DFT results

| compound | space group | system | functional | remark | nuclear quadrupole coupling constant of ¹¹B [MHz] |
|---|---|---|---|---|---|
| boron nitride | F-43m | C_N-Va_B complex, charge 0, spin 1, about C3v symmetry, nucleus: B with 4 N at 1.53 to 1.58 Å, 1.53 Å from the atom with the most spin, mean of 6 alike | DD-PBE0 on HSE06 geometries | the sign means little, as η is near 1 | 0.29 |